Calculated properties

Within GGA-PBE, a thin film exposing the (110) face of gallium antimonide (thickness ≈ 11 Å, Bi substituted for the outermost Sb) is found to have a mean nearest-neighbour (NN) spacing of 2.686 Å, a vertical distance between the top and bottom atoms of 9.532 Å and a nearest-neighbour distance from a substitution site to the rest of the slab of 2.726 Å. Within GGA-PBE, rhombohedral Ba-Hg-Cd-Sn compound Ba4HgCdSn2(10-10) surface (space group R-3m, No. 166) (8.7 Å thick) is found to have a mean nearest-neighbour (NN) spacing of 3.518 Å, a z_max − z_min of the slab's atomic positions of 6.965 Å and a shortest nearest-neighbor distance of 3.402 Å. Within GGA-PBE, the (11-20) surface of MgSnN2 (space group P-6m2) (3.7 Å film) is found to have a mean nearest-neighbour (NN) spacing of 2.100 Å, a z_max − z_min of the slab's atomic positions of 1.902 Å and a shortest nearest-neighbor distance of 2.086 Å. trigonal Ni-In compound Ni2In3(0001) surface (space group P-3m1, No. 164) (10.7 Å thick) was studied in GGA-PBE, where its mean nearest-neighbour (NN) spacing equals 2.664 Å, its z_max − z_min of the slab's atomic positions equals 9.143 Å and its shortest nearest-neighbor distance equals 2.633 Å. trigonal lanthanum yttrium oxide(11-20) surface (space group P-3m1, No. 164) (3.8 Å thick) was studied in r²SCAN, where its mean nearest-neighbour (NN) spacing equals 2.183 Å, its z_max − z_min of the slab's atomic positions equals 2.128 Å and its shortest nearest-neighbor distance equals 2.121 Å. Within GGA-PBEsol, tetragonal Si3CGe2(1 0 0) surface (space group I-4m2, No. 119) (3.6 Å thick) is found to have a mean nearest-neighbour (NN) spacing of 2.076 Å, a z_max − z_min of the slab's atomic positions of 5.850 Å and a shortest nearest-neighbor distance of 1.804 Å. The (0 1 0) surface plane of monoclinic PtPdSe4 (platinum palladium selenide) (space group P2_1/c, No. 14) (5.9 Å thick) was studied in GGA-PBEsol, where its mean nearest-neighbour (NN) spacing equals 2.377 Å, its z_max − z_min of the slab's atomic positions equals 4.667 Å and its shortest nearest-neighbor distance equals 2.373 Å. The (10-10) surface plane of trigonal Ti2CrN3 (titanium chromium nitride) (space group P-3m1, No. 164) (5.1 Å thick) was studied in GGA-PBEsol, where its mean nearest-neighbour (NN) spacing equals 1.892 Å, its z_max − z_min of the slab's atomic positions equals 4.129 Å and its shortest nearest-neighbor distance equals 1.777 Å.